{"compound": "O at the 22° (10 -9 -1 7)/(5 -11 6 7) asymmetric GB in hcp Ru", "system": "lowest arrangement found, 6.75 solute atoms per nm²", "method": "DFT-PBEsol", "remark": "not checked against measurements", "segregation energy from its most stable site in bulk Ru, mean per solute atom (negative if bound) [eV]": -2.61}